Calculated properties

[r2SCANh] Zn₁₀Si₉As₁₂P₄Te₄ in I-4, no. 82: calculated direct band gap = 1.64 eV, calculated band gap with SOC = 1.50 eV, density ρ = 4.69 g/cm^3, E_hull (compound itself excluded from the hull) = 35 meV per atom
[r2SCAN] Ca₂LaO₄F₃ in Cmcm, no. 63: calculated direct band gap = 4.12 eV
[HSE06] Bi₅AgS₈ in C2/m, no. 12: calculated direct band gap = 0.81 eV
[HSE06] Hf₂N₂Te in Immm, no. 71: calculated direct band gap = 1.65 eV
[HSE06] YLa₃O₆ in Ia-3, no. 206: calculated direct band gap = 4.80 eV, calculated band gap with SOC = 4.54 eV, density ρ = 5.75 g/cm^3, E_hull (compound itself excluded from the hull) = 21 meV per atom
[HSE06+D3] CdI2-type GeS₂: calculated direct band gap = 2.11 eV, calculated band gap with SOC = 1.47 eV, density ρ = 4.04 g/cm^3, E_hull (compound itself excluded from the hull) = 93 meV per atom; vs lab value: GeS2 (orthorhombic, Fdd2): density 3.01 g/cm³; GeS2 (phase not stated): band gap 3.4 eV
[r2SCAN] SrPbB₂O₆ in R-3, no. 148: calculated direct band gap = 3.17 eV, calculated band gap with SOC = 2.52 eV
[HSE06] PdNa₂H₄ in Cmce, no. 64: calculated direct band gap = 1.30 eV